Q: What does HSE06 give for the (10-10) surface of HgBi2 (P-3m1) (7.8 Å film)?
A: The workfunction is 4.22 eV.

Task: estimate the MACE-MPA-0 (machine-learned potential) result for a (110)-oriented Co1 Ru3 V4 surface (P4/mmm) (8.4 Å film).
Answer: surface energy 1.97 J m-2

Q: What does HSE06 give for Sb_Se (next to 3 Mn and 1 Ti) in Mn2 Se4 Ti1 (P1) (1 in 20) (remark: doubtful)?
A: The total spin magnetic moment of the cell is 47 Bohr magnetons and the largest local magnetic moment (spin contribution) is 4.476 Bohr magnetons.

Task: estimate the HSE06 result for Ge11 Sn1 (C222).
Answer: average DOS within approximately ±0.4 eV of the Fermi level 0.012 states/eV per atom

Task: estimate the PET-MAD-S 1.6+D3(BJ) (machine-learned potential) result for ordered In0.5Ga0.5S0.5Te0.5 (R3m).
Answer: lowest optical phonon frequency at Γ (imaginary shown as negative) 46.07 cm^-1

Q: What does r2SCAN+D3(BJ) give for an atomically thin sheet of Br1 H1 Hf1 Se1 (R3m) (2 layers) (remark: doubtful)?
A: The valence band maximum below the vacuum level is 6.40 eV.

Q: What does r²SCAN give for Cr_Mn in B4 Mn1 Ta1 (P6/mmm) (1 in 8) (remark: doubtful: it includes the strain energy of another functional's geometry)?
A: The energy of substitution is -0.40 eV.

Task: estimate the AM05 result for Mn4 Mo1 Ti1 (F-43m).
Answer: average DOS within approximately ±0.4 eV of the Fermi level 1.447 states/eV per atom

Task: estimate the r2SCAN+rVV10 result for an atomically thin sheet of Br2 Cl1 Cr1 (C2/m) (2 layers).
Answer: mean nearest-neighbour distance 2.426 Å, height difference Δz between the highest and lowest atoms 9.001 Å and mean interlayer spacing ⟨d⟩ 6.121 Å

Task: estimate the PBEsol result for a (100) slab of Au1 Ni1 Pd1 Ti1 (about 8 Å thick, with Ag for the outermost Au).
Answer: mean nearest-neighbour distance 2.602 Å, height difference Δz between the highest and lowest atoms 6.268 Å and nearest-neighbor distance between a substituted site and the rest of the film 2.761 Å

Task: estimate the LDA result for a (100)-oriented Al1 Ca2 F8 surface (C2/m) (4.4 Å film).
Answer: surface energy 0.81 J m-2

Task: estimate the r²SCAN result for a (001)-oriented Al1 Se8 V4 surface (F-43m) (15.1 Å film).
Answer: CBM depth below vacuum 5.16 eV

Q: What does LDA give for a (100)-oriented B1 Ba1 Rh1 surface (P4/nmm) (9.7 Å film)?
A: The calculated energy gap is 0.00 eV.

Q: What does optPBE-vdW give for a (11-20)-oriented Ag2 La1 Zn1 surface (R-3m) (9.1 Å film)?
A: The average DOS within approximately ±0.2 eV of the Fermi level is 0.806 states/eV per atom.

Q: What does r²SCAN give for Hf substituting for Mo in MoP (P3m1) (1 in 18)?
A: The average DOS within approximately ±0.4 eV of the Fermi level is 0.410 states/eV per atom.

Task: estimate the PET-OMat-S (machine-learned potential) result for Si_Ga in Ga1 Mn1 Rh6 (Pmmm) (1 in 4).
Answer: energy of substitution -0.37 eV

Q: What does r2SCAN+rVV10 give for Cs substituting for Ba (site 1 of 2) in BaTiO3 (C2221) (1 in 6)?
A: The total spin magnetic moment of the cell is 1 Bohr magnetons and the largest local magnetic moment (spin contribution) is 0.690 Bohr magnetons.

Q: What does PBEsol give for a (100) slab of Al1 In1 O3 (about 10 Å thick (on the ordered crystal's own axes), with S for the outermost O)?
A: The mean nearest-neighbour distance is 1.970 Å, the height difference Δz between the highest and lowest atoms is 11.00 Å and the nearest-neighbor distance between a substituted site and the rest of the film is 2.359 Å.

Q: What does PBEsol give for a (11-20)-oriented wurtzite AlP surface (P63mc) (3.9 Å film)?
A: The surface energy is 0.79 J m-2.

Q: What does PBEsol give for neutral v_Pt in Ba2 Ga1 Pt1 (R3m) (28-atom cell)?
A: The average DOS within approximately ±0.4 eV of the Fermi level is 0.908 states/eV per atom.

Task: estimate the r²SCAN result for S4 Sc5 Si1 (I4/m).
Answer: volume per atom 18.3 Å3/atom

Q: What does r²SCAN give for a (010)-oriented ordered Ga0.4Al0.6As0.8Sb0.2 surface (Imm2) (8.2 Å film)?
A: The CBM depth below vacuum is 4.03 eV.

Q: What does HSE06 give for the (001) surface of Hf2Nb2C3 (C2/m) (16.0 Å film)?
A: The workfunction is 3.60 eV.

Task: estimate the HSE06 result for Ag1 Ba2 Cu1 (P21/m).
Answer: average DOS within approximately ±0.2 eV of the Fermi level 0.645 states/eV per atom

Q: What does r2SCAN+SOC give for a (010)-oriented Mo4 Nb1 W1 surface (Cmm2) (4.5 Å film)?
A: The average DOS within approximately ±0.2 eV of the Fermi level is 0.949 states/eV per atom.

Q: What does HSE06 give for Hf2TiSnZn2N2 (Amm2)?
A: The calculated energy gap is 0.00 eV.

Task: estimate the r²SCAN result for ordered Cd0.6Zn0.4Se0.2Te0.5S0.3 (Pm) (remark: doubtful: it includes the strain energy of another functional's geometry).
Answer: ΔE_f -0.64 eV atom⁻¹

Q: What does SOGGA11 give for Yb5Ag3 (Fmmm)?
A: The average DOS within approximately ±0.4 eV of the Fermi level is 0.587 states/eV per atom.

Task: estimate the PET-OMat-S (machine-learned potential) result for Cd3 La1 Mg2 (Amm2).
Answer: Hill shear modulus 11.18 GPa, E_VRH 30.68 GPa, maximum phonon frequency at Γ (simulation cell) 202.4 cm^-1, ν_VRH 0.372, longitudinal wave velocity of the polycrystalline aggregate 3.091 km/s and polycrystalline shear wave velocity 1.396 km/s

Task: estimate the rVV10 result for an atomically thin sheet of Bi2 S2 Te1 (R-3m) (1 layer).
Answer: calculated smallest valence-to-conduction band gap at the same k-point 1.093 eV

Task: estimate the PBEsol result for the (100) surface of Ruddlesden-Popper Sr2TiO4 (I4/mmm) (7.7 Å film).
Answer: valence band maximum below the vacuum level 4.06 eV

Q: What does r²SCAN give for neutral v_Ba (next to 2 Pt and 1 Rh) in Ba8 Pt3 Rh1 (R-3m) (24-atom cell)?
A: The mean radial shift ⟨Δr⟩ of the defect's first neighbours (negative if inward) is 0.146 Å and the max. displacement of host atoms is 0.389 Å.